Calculated properties

We ran r²SCAN on Si on Ru's site in a stack of amorphous HfO2 between Ru(0001) electrodes (electrode termination layer at interface 1, bonded to 1 Hf and 9 Ru atoms, sheet density 10.5×10¹³/cm²) (remark: one site in one model) and found that its shortest bond length of the Si atom, to Ru is 2.45 Å and its Bader charge of the Si atom is 0.04 e.